Computed values

compound  system  method  result
transition state in the aqueous cleavage of the Ga-O bond of Ga(OH)F(H2O)-OGa(OH)2(H2O) (a cluster model of Ga2O3) by water  3 further explicit waters, in pure water, hydrolysis; at this point: Ga-O breaks  B3LYP-D4/C-PCM  Ga-O distance (bond to the leaving group) 2.827 Å; magnitude of the imaginary frequency 80 cm-1
gaseous GaOBr⁻  doublet, anion of: bromooxogallium  ωB97X-D3(BJ)  Ga-O distance 1.713 Å; Ga-Br distance 2.484 Å; Br-Ga-O angle 125 degrees
second transition state in the aqueous cleavage of the Ga-O bond of [Ga(OH)3-OSi(OH)3]⁻ (a cluster model of a silicate of Ga) by H3PO4  3 further explicit waters, etchant at 1 mol/L, a path on which the metal first binds the new group; at this point: H transfer  B3LYP-D4/C-PCM  Ga-O distance (bond to the leaving group) 2.005 Å; magnitude of the imaginary frequency 563 cm-1